{"formula": "5-atom Rh cluster on the bare m-ZrO2(-111) surface", "case": "most favorable adsorption geometry found, cluster unreacted with the surface", "xc": "PBEsol", "remark": "the same calculation in r2SCAN+rVV10 missed its lab check", "E_f/atom, referenced to the bulk metal [eV]": 2.03, "energy released per atom on forming the adsorbed cluster from free gas-phase atoms (positive if exothermic) [eV]": 4.65, "energy to split into supported clusters of 3 and 2 atoms [eV]": 2.55}
{"formula": "tantalum nitride (TaN)", "sg": "P-62m", "case": "Pd_i diffusion", "xc": "RPBE on r2SCAN geometries", "remark": "not checked against measurements", "E_m along [001] [eV]": 2.98, "upper bound on the 3D migration barrier [eV]": 3.07, "E_int − E_min, with E_int for the true interstitial and E_min for the lowest-energy form, on a host site [eV]": 1.43, "migration barrier for purely interstitial diffusion, without occupying a host lattice site [eV]": 1.55}
{"formula": "SiH3Cl adsorbed on Si-terminated NbSi2(10-12) precovered with 9.1 Cl per nm²", "case": "1.53 nm² cell", "xc": "r2SCAN+rVV10//rev-vdW-DF2", "remark": "the same calculation in rev-vdW-DF2 missed its lab check on clean surfaces; the surface itself rearranges; the layer rearranges into a lower form than its reference; an adsorbed state may be short-lived; the layer has a lower arrangement that the search missed; the search may have missed a lower arrangement of the layer; may include a further rebuilding of the surface; it binds differently on the clean surface", "ΔE_ads relative to the clean surface (positive = weaker adsorption) [eV]": 0.74}
{"formula": "Ti on Si's site with added H near the interface of Si4O5N2 on Si(001)", "case": "3.1 Å into the Si from interface 1", "xc": "HISS", "remark": "one site in one model; shallow levels aren't counted", "thermodynamically stable charge state with the Fermi level at the Si valence band maximum [e]": 0.00, "most stable charge state for a Fermi level at the Si conduction-band edge [e]": -1}
{"formula": "HfO2 in the tetragonal P42/nmc phase with 6.25% yttrium and 3.12% molybdenum substitution on the cation sublattice", "case": "zero external stress, random alloy modelled by one Hf29Y2MoO64 SQS", "xc": "r2SCAN+rVV10", "CN_eff(Y)": 7.8, "average bond length l_av of Y [Å]": 2.308, "CN_eff(Hf)": 6.6, "average bond length l_av of Hf [Å]": 2.137, "CN_eff(Mo)": 4.1, "average bond length l_av of Mo [Å]": 1.808}
{"formula": "hydroxylated m-HfO2(-111) (2.3 terminal OH, 2.3 bridging OH and 2.3 H2O per nm²)", "case": "reaction O-H* + Zr(NMe2)4 → O-Zr(NMe2)3* + HNMe2 (first ligand exchange), cell cross-section 1.31 nm² parallel to the surface", "xc": "RPBE//r2SCAN+rVV10", "remark": "not checked against measurements; other bonds change too", "adsorption energy before reaction (negative if bound) [eV]": 1.36, "energy change on going from the separated reactants to the separated products [eV]": 0.65, "energy change from separated reactants to products still adsorbed on the surface [eV]": 1.35}
{"formula": "oxidation of the Si-Si bond in the SiH(OSiH3)2-SiH3 cluster (a model for the native oxide of silicon) by H2O2 in the presence of HF in aqueous medium", "case": "microsolvated by 3 additional waters, 1 M etchant with its components preassociated, oxidation in a single step", "xc": "ωB97M-V/SMD//B3LYP-D4", "remark": "this method missed its lab check; the change with temperature is unreliable", "Gibbs free energy of activation ΔG‡ at 80 °C for the greatest climb from the reactants or any previously reached minimum [kJ mol⁻¹]": 120.2, "log10 of the per-bond transition state theory rate in s⁻¹ at 80 °C with 1 M preformed etchant complex": -4.9}
{"formula": "Al2Lu", "sg": "Fd-3m", "case": "oxygen–vacancy complex (O_i–V_Al)", "xc": "r²SCAN", "relaxation volume in a 192-site supercell [Å³]": 4.3, "minimum interatomic distance between the defect atom and Al [Å]": 1.81, "offset of the O atom from the centre of the vacant lattice site [Å]": 1.74}
{"formula": "the reaction Si3H8* → SiH3SiHSiH3* + H* on Ni-terminated δ-Ni2Si(100) (axes b < a < c) precovered with 5.7 CO per nm²", "case": "1.05 nm² cell", "xc": "RPBE//rev-vdW-DF2", "remark": "not checked against measurements; the layer rearranges into a higher form than its reference, and a lower one may exist; it may split as it lands; an adsorbate has partly split", "ΔE_rxn (species adsorbed separately) [eV]": 0.08}
{"formula": "ordered Hf0.5Zr0.5O2", "sg": "Pc", "case": "hafnium vacancy, total magnetic moment 0 μB for q = -2 and 1 μB for q = -3, metastable configuration at q = -3", "xc": "DD-r2SCAN", "remark": "a lower electronic state was found; one charge is never the lowest (negative U); one vibration describes it poorly; from an extrapolated curve; such values missed their lab check", "Huang–Rhys factor in charge state -3, starting from the geometry of charge state -2": 92}
{"formula": "zirconium diboride (ZrB2)", "sg": "P6/mmm", "case": "Cd_i diffusion", "xc": "PBEsol on r2SCAN geometries", "remark": "not checked against measurements", "E_int − E_min, with E_int for the true interstitial and E_min for the lowest-energy form, on a host site [eV]": 4.49}
{"formula": "non-polar orthorhombic (Pbcn) HfO2 with La on 3.12% of the cation sites, Y on 3.12% of the cation sites and compensating vacancies on 1.56% of the O sites", "case": "stress-free, one quasi-random Hf30LaYO63 cell", "xc": "r²SCAN", "remark": "not checked against measurements", "smallest pseudocubic lattice constant [Å]": 4.944, "intermediate axis length of the pseudocubic unit cell [Å]": 5.240, "longest pseudocubic lattice constant [Å]": 5.721}
{"formula": "4H-silicon carbide", "case": "nickel in an interstitial position, 4H polytype, charge +1, 1 unpaired electron(s), no free-carrier scattering, 1×10²⁰ defects/cm³", "xc": "HSE06 (partly with r2SCAN force constants) + T-matrix and Boltzmann transport", "remark": "the same calculation in r2SCAN missed its lab check on dopants that give free carriers; the defect's scattering is probably a little low; leaves out scattering by the defect's spin or reorientation; rough, as its electronic state depends on the k-points", "κ_lat perpendicular to c at 300 K [W/(m·K)]": 179, "phonon thermal conductivity parallel to the c-axis at T = 300 K [W/(m·K)]": 164}
{"formula": "In-Ga-O in the amorphous phase (In:Ga at. ratio 1:2)", "case": "O atom (neighbours Ga at 1.82 Å (which has 4 O), In at 2.13 Å (5 O), In at 2.15 Å (6 O)), quenched structure 2, no defects, broadening of 1 eV, energy axis shifted so the ZnO peak matches experiment", "xc": "r2SCAN with a full core hole", "remark": "such values missed their lab check; a learned potential made the glass", "oxygen K-edge XAS onset (0.25 Mb cross-section threshold) [eV]": 532.00, "O K-edge XAS centroid (528–548 eV) [eV]": 538.60, "O K-edge XAS peak position (1st of 3 peaks) [eV]": 533.3, "O K-edge absorption peak energy (2nd of 3 peaks) [eV]": 539.9, "E_peak (O K-edge absorption, peak 3 of 3) [eV]": 543.5}
{"formula": "amorphous In-Zn oxide (In:Zn = 1:5)", "case": "Zn atom (neighbours O at 1.91, 1.94 and 1.96 Å; H at 1.67 Å; nearest metal Zn at 2.76 Å; 1.67 Å from the defect) at interstitial H (charge -1; as H on metal; nearest metals Zn at 1.7 Å, Zn at 1.7 Å, Zn at 1.9 Å, Zn at 3.1 Å and Zn at 3.2 Å)", "xc": "r2SCAN ΔSCF", "remark": "not checked against measurements; a learned potential made the glass; usually not the lowest form at this charge; without the cell's charged background, about 0.2 eV higher per unit of positive charge", "Zn 2p BE shift vs. mean Zn BE of the defect-free film [eV]": 0.47}
{"formula": "amorphous multicomponent oxide with In, Ga and Zn cations in a mole ratio of 2:1:3", "case": "Zn atom (bonded to 4 O; 3.71 Å from the defect) at interstitial H (charge -1; as H on metal; nearest metals Zn at 1.5 Å, Zn at 1.8 Å, Zn at 1.9 Å, Zn at 2.9 Å and Zn at 3.4 Å)", "xc": "r²SCAN", "remark": "such values missed their lab check; a learned potential made the glass; usually not the lowest form at this charge; includes a lasting rearrangement of the glass", "QCC C_Q for Zn-67 [MHz]": 10.0, "quadrupolar asymmetry": 0.61}
{"formula": "gas-phase ion-pair formation e⁻ + P(NMe2)2 → P(NMe2)⁻ + NMe2⁺ (rearranged) + e⁻", "xc": "r2SCAN-D4//ωB97X-D3(BJ)", "remark": "not checked against measurements", "0 K thermochemical limit for the reaction [eV]": 7.94}
{"formula": "gaseous TaF5(OMe2)", "case": "name: (dimethyl ether)pentafluorotantalum", "xc": "binary-encounter-Bethe (BEB) theory on G0W0 levels//ωB97X-D3(BJ)", "remark": "not checked against measurements", "15 eV total electron ionisation (EI) cross-section [Å²]": 0.248, "20 eV total electron ionisation (EI) cross-section [Å²]": 2.96, "30 eV total electron ionisation (EI) cross-section [Å²]": 8.28, "50 eV total electron ionisation (EI) cross-section [Å²]": 13.8, "70 eV total electron ionisation (EI) cross-section [Å²]": 16.0, "100 eV total electron ionisation (EI) cross-section [Å²]": 16.8}
{"formula": "gas-phase oxidative-addition pathway from Mo(CH2CHCHCH2)2 + SiH2Cl2 to Mo(CH2CHCHCH2)2(SiH2Cl)Cl", "xc": "transition-state theory with Eckart tunneling on PW6B95-D3(BJ)//ωB97X-D3(BJ)", "remark": "the same calculation in ωB97M-V missed its lab check on rates; in ωB97M-V at 300 °C it's limited by collisions, so only an upper bound; needs a change of spin, so may be far slower; another path, which needs no crossing of spins, may set the rate; overstated, as the saddle lies below the reactants; may be far slower at low pressure", "log10 of the high-pressure rate constant k_∞ (cm³ molecule⁻¹ s⁻¹) on the singlet potential energy surface at T = 100 °C": -9.6, "log10 of the high-pressure rate constant k_∞ (cm³ molecule⁻¹ s⁻¹) on the singlet potential energy surface at T = 200 °C": -9.5, "log10 of the high-pressure rate constant k_∞ (cm³ molecule⁻¹ s⁻¹) on the singlet potential energy surface at T = 300 °C": -9.5, "log10 of the high-pressure rate constant k_∞ (cm³ molecule⁻¹ s⁻¹) on the singlet potential energy surface at T = 400 °C": -9.5}
{"formula": "Si0.5Ge0.5(100)-(2×1), with one H on each dimer atom, after adsorbing 19.6 O per nm²", "case": "removal of one surface atom as Si(g), 1.23 nm² cell", "xc": "rev-vdW-DF2//r2SCAN+rVV10", "remark": "not checked against measurements; a rebuilt layer, which a real surface needn't reach; an upper bound; one random arrangement of the alloy", "energy cost of removal at the easiest site found, with any ligands abstracted from the surface [eV]": 7.89}
{"formula": "Cr segregated to the coincidence interface between Mo(110) and Si-terminated 3C-SiC(111)", "case": "A = 0.84 nm² per solute, coincidence lattice of 6:5 surface meshes, azimuthal rotation 19.5°, SiC strained by 2.3% and 0.2%", "xc": "PBEsol", "remark": "not checked against measurements; an idealized interface, with no sites tried inside the SiC", "minimum segregation energy over all sites, relative to a substitutional site in bulk Mo (negative if bound) [eV]": 0.16}
{"formula": "antipolar Pbca phase of HfO2 with Sr and W substituted on 6.25% and 6.25% of the cation sites, respectively", "case": "zero external stress, random alloy modelled by one Hf28Sr2W2O64 SQS", "xc": "r2SCAN+rVV10", "remark": "not checked against measurements", "smallest pseudocubic lattice constant [Å]": 5.023, "intermediate axis length of the pseudocubic unit cell [Å]": 5.078, "longest pseudocubic lattice constant [Å]": 5.230}
{"formula": "GaN(0001) with 75 % Cl coverage relative to top-layer Ga", "case": "etch step *GaCl2 + *N + HF(g) + HF(g) → *GaCl2-F + *N-H + HF(g), where F is shared with Ga and Ga (HF splitting its H-F bond over GaCl2 and N, with a second HF as the proton's relay), simulation cell with a 1.05 nm² cross-section parallel to the surface", "xc": "RPBE//r2SCAN+rVV10", "remark": "not checked against measurements; other bonds change too; the polar slab has an unscreened field; the product isn't quite the equation's", "energy change of reaction, separated reactants to products after desorption [eV]": 1.51, "reaction energy with products still adsorbed, relative to the separated reactants [eV]": 1.89}
{"formula": "In-Ga-O in the amorphous phase (In:Ga at. ratio 1:1)", "case": "O atom (of a hydroxyl; neighbours Ga at 1.89 Å (which has 4 O), In at 2.16 Å (5 O), In at 2.61 Å (6 O); H at 1.040 Å; 1.04 Å from the defect) at interstitial H (charge +1; as a hydroxyl; nearest metals Ga at 2.4 Å, Ga at 2.7 Å, In at 2.8 Å, In at 2.8 Å and In at 2.8 Å), broadening width 1 eV, energies corrected to reproduce the experimental peak in ZnO", "xc": "LAK with a full core hole on r2SCAN geometries", "remark": "not checked against measurements; a learned potential made the glass", "O K-edge XANES peak height (absolute cross section, peak 1 of 2) [Mb]": 0.85, "O K-edge absorption cross section at the 2nd of 2 peaks [Mb]": 1.26}